DFT results

one Pb atom on free-standing graphene with a four-atom hole (one C and its three neighbours) whose 6 rim atoms each carry one H, where it lands by r²SCAN+rVV10 → Bader charge on the Pb atom 0.91 e, Hirshfeld atomic spin moment, Pb 0.00 μB, net spin moment 0 μB, distance of closest approach between Pb and C atoms 2.41 angstrom
wurtzite ZnO, Pb_Zn center, charge +2, atom: Pb with 4 O at 2.09 to 2.11 Å, part of the defect by r²SCAN → Pb Bader charge q (ground state) 1.89 e
Ge (#194), substitutional lead atom occupying the germanium site at the (0001) stacking fault of type I3 (T2), charge 0 by r²SCAN (VASP) → Bader charge of Pb at the site nearest the fault plane 0.1 e, distance from Pb on the site closest to the fault plane to its nearest Ge neighbor 2.636 angstrom, Pb off-site displacement (site nearest the fault plane) 0.01 angstrom, net atomic charge of Pb from Bader analysis, far from the fault 0.1 e, minimum Pb–Ge distance far from the fault plane 2.640 angstrom, off-center displacement of Pb far from the fault 0.01 angstrom
extra Pb atom in amorphous fluorosilicate glass (SiOF) with 7% F, charge +1, mean over cells by r²SCAN (remark: the glass is a bond-switching model) → Bader charge on the lead (Pb) atom before migration 0.90 e, total spin moment at the initial state (IS) of the hop 1 μB, distance between Pb and the closest neighboring atom in the initial configuration for migration 2.65 angstrom, network deformation energy of the glass in the initial configuration of the diffusion hop 0.36 eV
an extra Pb atom in amorphous Si3N4, charge 0, mean over cells by r²SCAN (remark: a learned potential made the glass) → Bader charge of lead (Pb) at the saddle point of the diffusion hop 0.94 e, M_tot at the migration TS 0 μB, first-neighbor distance of Pb at the saddle point for migration 2.28 angstrom, E_strain(TS) of the amorphous host, migration 7.19 eV
Pb_i in CDO (SiCOH), CH3/Si = 2/3, charge +1, mean over cells by r²SCAN (remark: the glass is a bond-switching model) → Bader charge of lead (Pb) at the saddle point of the diffusion hop 0.84 e, M_tot at the migration TS 1 μB, first-neighbor distance of Pb at the saddle point for migration 2.58 angstrom, E_strain(TS) of the amorphous host, migration 0.56 eV
isolated lead atom on a free-standing hexagonal BN monolayer with a single nitrogen vacancy, where it lands from below by r²SCAN+rVV10 → Bader charge on the Pb atom 0.14 e, Hirshfeld atomic spin moment, Pb 0.47 μB, net spin moment 1 μB, distance of closest approach between Pb and B atoms 2.35 angstrom
one Pb atom on defect-free freestanding single-layer 1T-SnS₂, where it lands by r²SCAN+rVV10 → Bader charge on the Pb atom 0.99 e, distance of closest approach between Pb and S atoms 2.69 angstrom
one Pb atom on a free-standing 1H-WS₂ sheet with a WS3 vacancy complex cut from the top side, three S neighbours of the missing W being absent, where it lands from below by r²SCAN+rVV10 → Bader charge on the Pb atom 0.72 e, Hirshfeld atomic spin moment, Pb 0.00 μB, net spin moment 0 μB, distance of closest approach between Pb and S atoms 2.84 angstrom, distance of closest approach between Pb and W atoms 3.20 angstrom
Ir (#225), Pb substituting for Ir at the unstable stacking fault for 1/6[112̄] slip on (111) by r²SCAN → Bader charge of Pb at the site nearest the fault plane 0.80 e, d_min(Pb–X) at the site nearest the fault plane, X = any neighboring atom 2.74 angstrom, net atomic charge of Pb from Bader analysis, far from the fault 0.82 e, nearest-neighbor distance of Pb far from the fault 2.778 angstrom, relaxation volume Ω_rel in the bulk-like region distant from the fault 7.4 Å3
interstitial Pb impurity in hydrogenated silicon carbonitride dielectric (amorphous SiCN:H, [H] = 39 at.%), charge 0, mean over cells by r²SCAN (remark: the glass is a bond-switching model; charge or spin leaves the guest in some cells; an electronic state is unsure) → Bader charge of lead (Pb) at the saddle point of the diffusion hop 0.76 e, M_tot at the migration TS 0 μB, first-neighbor distance of Pb at the saddle point for migration 2.13 angstrom, E_strain(TS) of the amorphous host, migration 3.76 eV
Cu (Fm-3m), Pb on Cu's site at the top of the slip by 1/6[11-2] on (111) by r²SCAN → Bader charge of Pb at the site nearest the fault plane 0.13 e, d_min(Pb–X) at the site nearest the fault plane, X = any neighboring atom 2.614 angstrom, net atomic charge of Pb from Bader analysis, far from the fault 0.12 e, nearest-neighbor distance of Pb far from the fault 2.632 angstrom, relaxation volume Ω_rel in the bulk-like region distant from the fault 14.3 Å3
Ru (#194), Pb substituting for Ru at the unstable stacking fault for 1/3[11̄00] slip on (0001) by r²SCAN → Bader charge of Pb at the site nearest the fault plane 0.30 e, d_min(Pb–X) at the site nearest the fault plane, X = any neighboring atom 2.715 angstrom, net atomic charge of Pb from Bader analysis, far from the fault 0.34 e, nearest-neighbor distance of Pb far from the fault 2.744 angstrom, relaxation volume Ω_rel in the bulk-like region distant from the fault 8.1 Å3